Simulation summary

According to PBE, Ta$_{3}$W$_{2}$Ru$_{5}$ (P2/m, monoclinic) ((001) in-plane biaxial strain of -1%) has a V/N of 15.5 A^3/atom.
According to PBE, CuZnH$_{3}$ (Pm-3m, cubic) has a V/N of 8.8 A^3/atom.